Computed values

| formula | space group | case | method | mh* (harmonic average over directions) [mₑ] |
|---|---|---|---|---|
| Ga4Se3S | Cm | sheet, 1 layer | DFT (LDA) | 2.902 |
| GeSe₂ | Fdd2, no. 43 | - | DFT (LDA) | 2.962 |